First-principles data

Compound & Space group & System & Functional & Remark & Result & expt. \\
\hline
CuGa3P2Se2 & P-4m2 & - & r2SCAN & - & compression modulus 79 GPa & - \\
SrRhGe3 & I4mm & at 2.5 GPa & r2SCAN & - & average volume per atom 19.6 Å^3/atom & - \\
1T-silicon ditelluride & - & uniaxial strain ε = +1% along [11-20] & r2SCAN+D3(BJ) & doubtful & N(E) within ~0.2 eV of E_F 0.390 states/eV per atom & - \\
La2RhZnC & P4/mmm & - & PBEsol & without LO-TO splitting & top zone-centre optical mode 724 cm^-1 & - \\
orthorhombic GaZn2NO2 & No. 36 & - & r2SCAN & without LO-TO splitting & top zone-centre optical mode 721 cm^-1 & - \\
orthorhombic CuIrTi & No. 63 & - & HSEsol & - & average volume per atom 13.6 Å^3/atom & - \\
PdAl & P213 & +2% biaxial strain in the (001) plane & MEAM (force field) & - & average volume per atom 13.8 Å^3/atom & - \\
In3Se2S2 & C2/m & -3% biaxial strain in the (001) plane & HSE06 & - & N(E) within ~0.2 eV of E_F 0.175 states/eV per atom; strain energy 14.42 meV atom⁻¹; mean in-plane stress (negative in compression) -3.276 GPa & - \\
tetragonal BiPb2Sr & No. 123 & (110)-plane biaxial strain: +1.6% & r2SCAN & - & average volume per atom 32.5 Å^3/atom & - \\
rhombohedral LiIn4I5 & No. 166 & - & PET-OMat-S (machine-learned potential) & - & c44 10.47 GPa; VRH Poisson's ratio 0.335; isotropic aggregate V_P 2.159 km s⁻¹; polycrystalline shear wave velocity 1.077 km s⁻¹; elastic-constant Debye temperature T_D 105.1 K & - \\
Y2IrNi3 & R-3m & on the lattice of Sc2IrNi3 & PBEsol & - & N(E) within ~0.2 eV of E_F 0.827 states/eV per atom; orientationally averaged ρλ figure of merit 9.559 10⁻¹⁶ Ω m²; ρ_0λ within the basal plane 9.564 10⁻¹⁶ Ω m²; (ρλ)_c 9.550 10⁻¹⁶ Ω m² & - \\
tetragonal magnesium boron nitride (Mg3BN3) & No. 123 & (001)-plane biaxial strain: +1% & PBEsol on HSE06 bands + SOC & - & isotropically averaged electron mobility μ_e at 300 K 166.5 cm² V⁻¹ s⁻¹; 300 K electron mobility averaged within the strain plane 200.1 cm² V⁻¹ s⁻¹; electron mobility perpendicular to the strained plane at 300 K 99.42 cm² V⁻¹ s⁻¹ & - \\
tetragonal In2AgPS2 & No. 119 & - & SCAN & doubtful: it includes the strain energy of another functional's geometry & formation enthalpy -0.47 eV atom⁻¹ & - \\
triclinic TiSnSiGeO7 & No. 1 & constrained to the SnHfSiGeO7 lattice & HSE06 & - & calculated band gap 2.80 eV & - \\
triclinic ordered Hf0.5Zr0.25Ti0.25SSe & No. 1 & - & HSE06+D3(BJ) & - & average volume per atom 21.5 Å^3/atom & - \\
tetragonal RhRuLaP2 & No. 119 & - & r2SCAN & - & calculated density 7.512 g/cc; average nearest-neighbour interatomic distance 2.510 Å; cell length a 3.949 Å; lattice constant c 11.48 Å; average of the 16 shortest interatomic distances from the La site 3.359 Å & - \\
tetragonal Ga2GeTe & No. 122 & - & r2SCAN & doubtful: two programs disagree under PBEsol & average κ_L at 300 K 10.05 W/m-K; in-plane (⊥ c) lattice thermal conductivity at 300 K 10.10 W/m-K; lattice thermal conductivity κ_L along c at 300 K 9.963 W/m-K; mean phonon thermal conductivity κ_ph at 300 K, excluding phonon-isotope scattering 10.35 W/m-K & - \\
trigonal Ga2NiRh3 & No. 164 & - & PBEsol & - & total magnetic moment per atom 0.15 Bohr magnetons per atom & - \\
monoclinic ThHf2O3I6 & No. 8 & - & r2SCAN+D3(BJ) & - & average electron effective mass 0.53 m0 & - \\
monoclinic LaHSe2 & No. 11 & - & r2SCAN & without LO-TO splitting & top zone-centre optical mode 2393 cm^-1 & - \\
HfZrSnC & P-3m1 & - & PBEsol & - & calculated band gap 0.00 eV & - \\
monoclinic AuLaSe2 & No. 12 & (001)-plane biaxial strain: -2% & SevenNet-0 (machine-learned potential) & - & strain energy 3.082 meV atom⁻¹; mean in-plane stress (negative in compression) -0.789 GPa & - \\
tetragonal ScGe2NbO8 & No. 119 & - & PET-OMat-S (machine-learned potential) & - & lowest ω_opt(Γ) (< 0 if imaginary) 110.6 cm^-1; average κ_L at 300 K 8.027 W/m-K; in-plane (⊥ c) lattice thermal conductivity at 300 K 7.360 W/m-K; lattice thermal conductivity κ_L along c at 300 K 9.361 W/m-K; mean phonon thermal conductivity κ_ph at 300 K, excluding phonon-isotope scattering 8.083 W/m-K & - \\
zincblende aluminum antimonide & - & P = 2 GPa & r2SCAN & - & average κ_L at 300 K 58.57 W/m-K; mean phonon thermal conductivity κ_ph at 300 K, excluding phonon-isotope scattering 60.41 W/m-K & AlSb (F-43m) at ambient pressure: thermal conductivity = 0.6 W/(cm K) (298 K, lattice part) \\